gaseous ZrH2Cl, name: chlorodihydridozirconium / B2GP-PLYP-D3(BJ)//ωB97X-D3(BJ) (remark: not checked against measurements; a structure keeps a stray imaginary mode; a ground state's spin is unsure) / electron affinity (adiabatic): 0.97 eV
gaseous BCl(NHMe), name: chloro(methylamido)boron / ωB97M-V//ωB97X-D3(BJ) (remark: not checked against measurements) / electron affinity (adiabatic): 0.78 eV
gaseous InMe2(NHMe2), name: (dimethylamine)dimethylindium / ωB97M-V//ωB97X-D3(BJ) (remark: not checked against measurements) / adiabatic EA with the anion optimized to a complex of weakly interacting fragments: 0.83 eV
gaseous AlH2(NHtBu), name: (tert-butylamido)dihydridoaluminium / ωB97M-V//ωB97X-D3(BJ) (remark: not checked against measurements; the ion is at best metastable) / electron affinity (adiabatic): -0.21 eV / anion VDE: 0.50 eV
gaseous Al(iBu)3, name: triisobutylaluminium (TIBA) / B2GP-PLYP-D3(BJ)//ωB97X-D3(BJ) (remark: not checked against measurements; the ion is at best metastable) / electron affinity (adiabatic): 0.05 eV / anion VDE: 0.82 eV
gaseous SeH(SiH3), name: hydrido(silyl)selenium / ωB97M-V//ωB97X-D3(BJ) (remark: not checked against measurements; the ion is at best metastable) / electron affinity (adiabatic): -0.29 eV / anion VDE: 1.31 eV
gaseous ZnEt(OiPr), name: ethyl(isopropoxo)zinc / B2GP-PLYP-D3(BJ)//ωB97X-D3(BJ) (remark: not checked against measurements; the ion is at best metastable) / electron affinity (adiabatic): -0.14 eV / anion VDE: 0.77 eV
gaseous TeOF4, name: tetrafluorooxotellurium / CCSD(T)//ωB97X-D3(BJ) / electron affinity (adiabatic): 3.46 eV
gaseous MoF4(NHtBu), name: (tert-butylamido)tetrafluoromolybdenum / ωB97M-V//ωB97X-D3(BJ) (remark: not checked against measurements) / electron affinity (adiabatic): 2.54 eV
gaseous AlH(OH)2, name: hydridodihydroxoaluminium / CCSD(T)//ωB97X-D3(BJ) (remark: not checked against measurements; the ion is at best metastable) / electron affinity (adiabatic): -0.05 eV / anion VDE: 0.81 eV
gaseous RuS3, name: ruthenium trisulfide / B2GP-PLYP-D3(BJ)//ωB97X-D3(BJ) (remark: not checked against measurements; the double hybrid and the other functionals disagree; spin-contaminated) / electron affinity (adiabatic): 2.35 eV / anion VDE: 2.19 eV
gaseous Ge(dmamp)2, name: bis(1-dimethylamino-2-methyl-2-propoxo)germanium / ωB97M-V//ωB97X-D3(BJ) (remark: not checked against measurements; the ion is at best metastable) / AEA with rearrangement upon electron attachment: -0.60 eV / vertical detachment energy (VDE) of the structurally rearranged anion: 0.68 eV
gaseous Si(iBu)F2, name: difluoro(isobutyl)silicon / CCSD(T)//ωB97X-D3(BJ) / electron affinity (adiabatic): 1.72 eV
gaseous InMeF(dmp), name: (3-dimethylaminopropyl)fluoro(methyl)indium / r²SCAN-D4//ωB97X-D3(BJ) (remark: not checked against measurements; the ion is at best metastable; a dipole-bound anion wouldn't show in this basis) / AEA with rearrangement upon electron attachment: -0.02 eV
gaseous CoH2F, name: fluorodihydridocobalt / CCSD(T)//ωB97X-D3(BJ) (remark: not checked against measurements; a ground state's spin is unsure; a species has a lower, rearranged form; a structure keeps a stray imaginary mode) / electron affinity (adiabatic): 2.90 eV
gaseous TeO3, name: tellurium trioxide / r²SCAN-D4//ωB97X-D3(BJ) (remark: this method's mean absolute error is over its lab check's limit) / electron affinity (adiabatic): 3.84 eV
gaseous MnI(CO), name: carbonyliodomanganese / ωB97M-V//ωB97X-D3(BJ) (remark: not checked against measurements; spin-contaminated) / electron affinity (adiabatic): 1.24 eV
gaseous CrBr, name: chromium monobromide / PBE0-D3(BJ)//ωB97X-D3(BJ) (remark: not checked against measurements; a ground state's spin is unsure) / electron affinity (adiabatic): 1.24 eV / anion VDE: 1.42 eV
gaseous 4-NCC6H4NH2, name: 4-aminobenzonitrile / B2GP-PLYP-D3(BJ)//ωB97X-D3(BJ) (remark: more diffuse functions might bind the anion more; the ion is at best metastable; a dipole-bound anion wouldn't show in this basis) / electron affinity (adiabatic): -0.33 eV
gaseous C6HF5, name: pentafluorobenzene / PBE0-D3(BJ)//ωB97X-D3(BJ) (remark: this method's mean absolute error is over its lab check's limit) / electron affinity (adiabatic): 0.25 eV
gaseous InMe(PH3), name: methyl(phosphine)indium / B2GP-PLYP-D3(BJ)//ωB97X-D3(BJ) (remark: not checked against measurements; more diffuse functions might bind the anion more) / electron affinity (adiabatic): 0.02 eV / anion VDE: 0.08 eV
gaseous Se(NMe2)2, name: bis(dimethylamido)selenium / ωB97M-V//ωB97X-D3(BJ) (remark: not checked against measurements; the ion is at best metastable) / electron affinity (adiabatic): -0.07 eV / anion VDE: 1.55 eV
gaseous GaMe2(vinyl), name: dimethyl(vinyl)gallium / PBE0-D3(BJ)//ωB97X-D3(BJ) (remark: not checked against measurements; the ion is at best metastable) / electron affinity (adiabatic): 0.02 eV / anion VDE: 0.73 eV
gaseous CuI2, name: copper diiodide / r²SCAN-D4//ωB97X-D3(BJ) (remark: not checked against measurements; the double hybrid and the other functionals disagree) / electron affinity (adiabatic): 3.56 eV
gaseous W(CO)5(PH3), name: pentacarbonyl(phosphine)tungsten / r²SCAN-D4//ωB97X-D3(BJ) (remark: not checked against measurements; the ion is at best metastable) / electron affinity (adiabatic): 0.85 eV / anion VDE: 0.84 eV
gaseous SnH(OMe2), name: (dimethyl ether)hydridotin / ωB97M-V//ωB97X-D3(BJ) (remark: not checked against measurements) / adiabatic EA with the anion optimized to a complex of weakly interacting fragments: 0.81 eV
gaseous AlH, name: aluminium monohydride / ωB97M-V//ωB97X-D3(BJ) (remark: not checked against measurements; more diffuse functions might bind the anion more) / electron affinity (adiabatic): 0.05 eV / anion VDE: 0.04 eV
gaseous IrCp(CO)(CNMe), name: carbonyl(cyclopentadienyl)(methyl isocyanide)iridium / B2GP-PLYP-D3(BJ)//ωB97X-D3(BJ) (remark: not checked against measurements; the ion is at best metastable; a dipole-bound anion wouldn't show in this basis) / electron affinity (adiabatic): -0.10 eV
gaseous Co(O)H2, name: dihydridooxocobalt / ωB97M-V//ωB97X-D3(BJ) (remark: not checked against measurements; a species has a lower, rearranged form; a ground state's spin is unsure; the neutral has a lower form) / electron affinity (adiabatic): 2.64 eV
gaseous PHF2, name: difluorophosphine / PBE0-D3(BJ)//ωB97X-D3(BJ) (remark: not checked against measurements; the ion is at best metastable) / electron affinity (adiabatic): 0.15 eV / anion VDE: 2.72 eV
gaseous SiF(NiPr2), name: (diisopropylamido)fluorosilicon / ωB97M-V//ωB97X-D3(BJ) (remark: not checked against measurements; the ion is at best metastable) / electron affinity (adiabatic): -0.32 eV
gaseous Co(CO)2, name: dicarbonylcobalt / B2GP-PLYP-D3(BJ)//ωB97X-D3(BJ) (remark: not checked against measurements; the double hybrid and the other functionals disagree; spin-contaminated; a ground state's spin is unsure) / electron affinity (adiabatic): -0.46 eV